Calculated properties

With DFT-r2SCAN, we obtain for KNO2 (Cm, no. 8) (remark: without LO-TO splitting) a top optical phonon of 1357 cm⁻¹.

With MACE-MPA-0 (machine-learned potential), we obtain for Sr2AgZn intermetallic (Fm-3m, no. 225) (remark: without LO-TO splitting) a top optical phonon of 106 cm⁻¹.

With DFT-PBEsol, we obtain for ordered Ga0.5Al0.5P (R3m, no. 160) ((0001) in-plane biaxial strain of +0.75%) (remark: without LO-TO splitting) a top optical phonon of 433 cm⁻¹.

With DFT-PBEsol, we obtain for V2WTa2 intermetallic (R-3m, no. 166) (remark: without LO-TO splitting) a top optical phonon of 244 cm⁻¹.

Calculations on NaScH4 (sodium scandium hydride) (Cmcm, no. 63) with DFT-r2SCAN (remark: without LO-TO splitting) yield a top optical phonon of 1480 cm⁻¹.

With HISS, we obtain for TaNi6Sn (P4/mmm) (remark: without LO-TO splitting) a top optical phonon of 270 cm⁻¹.

With r2SCAN+rVV10, we obtain for GeTiS2Se2 (P3m1, no. 156) (remark: without LO-TO splitting) a top optical phonon of 376 cm⁻¹.

Calculations on Lu6TeS12 (R-3, no. 148) (fixed Sc6TeS12 cell) with DFT-PBEsol (remark: without LO-TO splitting) yield a top optical phonon of 366 cm⁻¹.

Calculations on ZrNi2Si2 (zirconium nickel silicide) (I4/mmm, no. 139) with DFT-r2SCAN (remark: without LO-TO splitting) yield a top optical phonon of 493 cm⁻¹.

With DFT-r2SCAN, we obtain for AgZn2GaS4 (silver zinc gallium sulfide) (I-42m, no. 121) (remark: without LO-TO splitting) a top optical phonon of 361 cm⁻¹.

Calculations on ordered Ge0.2Si0.8 (I-4m2, no. 119) (at a pressure of 1 GPa) with DFT-r2SCAN (remark: without LO-TO splitting) yield a top optical phonon of 508 cm⁻¹.

With DFT-PBEsol, we obtain for Al3NPAs (Imm2, no. 44) (uniaxial [010] strain of +1%) (remark: without LO-TO splitting) a top optical phonon of 503 cm⁻¹.

With DFT-r2SCAN, we obtain for BaGeF6 (R-3m, no. 166) (remark: without LO-TO splitting) a top optical phonon of 627 cm⁻¹.

With PET-OMat-S (machine-learned potential), we obtain for HfRhPtIn (I-4m2) (remark: without LO-TO splitting) a top optical phonon of 176 cm⁻¹.

Calculations on NbWRu6Si4 (I4/mmm) with DFT-r2SCAN (remark: without LO-TO splitting) yield a top optical phonon of 424 cm⁻¹.

Calculations on Cr3N2 (chromium nitride) (R-3m, no. 166) with DFT-PBEsol (remark: doubtful; without LO-TO splitting) yield a top optical phonon of 595 cm⁻¹.